Computed values

Formula & Symmetry & Functional & Strongest infrared line [cm-1] & Strongest infrared line's intensity [km/mol] & Total infrared intensity [km/mol] & Highest polar longitudinal frequency [cm-1] \\
\hline
half-Heusler LiCdAs & F-43m & r2SCAN & 264 & 601 & 1060 & 294 \\
Na2Ti3O7-type Li$_{2}$Ti$_{3}$O$_{7}$ & - & r2SCAN & 459 & 4603 & 16665 & 968 \\
AgGaSnS$_{4}$ & I$\bar{4}$, tetragonal & r2SCAN+rVV10 and r2SCAN & 324 & 865 & 1877 & 380 \\
Ca3FeRhO6 & R-3c & r2SCAN+U and HSE06 & 280 & 1517 & 7685 & 685 \\
Y$_{2}$GeO$_{5}$ & P2$_{1}$/c, monoclinic & r2SCAN & 363 & 706 & 5915 & 851 \\
SrZn$_{2}$F$_{6}$ & P$\bar{3}$1m, trigonal & r2SCAN & 320 & 879 & 1891 & 465 \\
CrWO3 & P21/c & r2SCAN+U and HSE06 & 448 & 629 & 3823 & 702 \\
BaCo$_{2}$(AsO$_{4}$)$_{2}$ & R$\bar{3}$, rhombohedral & r2SCAN+U and HSE06 & 732 & 2454 & 6623 & 909 \\